{"compound": "neodymium gallium oxide", "space_group": "Pnma, No. 62", "system": "biaxially strained by +2% in the (001) plane", "method": "DFT (PBEsol)", "maximum first-shell Nd–neighbour separation r_max [angstrom]": 2.707, "out-of-plane strain normal to (001) [%]": -1.873}